Crystal, Space group, System, Method, Remark, Result
aluminum, Fm-3m, "substitutional Bi on the Al site at the 1/2⟨110⟩ 60° dislocation, b = 1/2⟨110⟩, ξ ∥ ⟨110⟩, (111) glide plane, defect repeated periodically every 8.5 Å along the line", PBEsol, -, bulk value of the shortest Bi bond length 2.93 Å; Löwdin charge of Bi in the bulk 0.32 e
extra Bi atom in organosilicate glass (SiCOH) with one methyl group to each Si, -, "q = 0, average of the lowest-energy sites of the cells", r2SCAN, this method missed its lab check; the glass is a bond-switching model, minimum interatomic distance to Bi 2.54 Å
bismuth interstitial in amorphous Si3N4, -, "q = -1, average of the lowest-energy sites of the cells", r2SCAN, this method missed its lab check; a learned potential made the glass; the guest binds to a flaw of the glass in some cells, minimum interatomic distance to Bi 2.29 Å
molybdenum, Im-3m, "bismuth replacing molybdenum at the pure edge (1/2)⟨111⟩ dislocation, b = 1/2⟨111⟩, ξ ∥ ⟨112⟩, (110) glide plane, defect repeated periodically every 7.7 Å along the line", PBEsol, -, bulk value of the shortest Bi bond length 2.8 Å; Löwdin charge of Bi in the bulk 0.00 e
aluminum arsenide, F-43m, "substitutional Bi on the As sublattice at an anti-phase boundary on (110), with an in-plane translation away from the ideal structure, q = 0", r2SCAN, -, "d_NN(Bi), site closest to fault plane 2.686 Å; shortest interatomic distance to Bi at a site far from the fault 2.649 Å; relaxation volume far from the fault 15.2 Å³"
rhodium, Fm-3m, "substitutional Bi on the Rh site at the 1/2⟨110⟩ 60° dislocation, b = 1/2⟨110⟩, ξ ∥ ⟨110⟩, (111) glide plane, defect repeated periodically every 8.0 Å along the line", PBEsol, -, Bi nearest-neighbour distance at the dislocation core 2.67 Å; q_Löwdin(Bi) at the dislocation core 0.07 e; lowest-energy site to core center distance 3.0 Å; Voronoi excess volume of its most favourable core site before segregation 7.3 %
tungsten, Im-3m, "bismuth replacing tungsten at the pure edge (1/2)⟨111⟩ dislocation, b = 1/2⟨111⟩, ξ ∥ ⟨112⟩, (110) glide plane, defect repeated periodically every 7.7 Å along the line", PBEsol, -, Bi nearest-neighbour distance at the dislocation core 2.79 Å; q_Löwdin(Bi) at the dislocation core -0.01 e; lowest-energy site to core center distance 1.8 Å; Voronoi excess volume of its most favourable core site before segregation 16.7 %
an extra Bi atom in amorphous SiO2, -, "charge +2, mean over cells' lowest sites", r2SCAN, this method missed its lab check; a learned potential made the glass, minimum interatomic distance to Bi 2.37 Å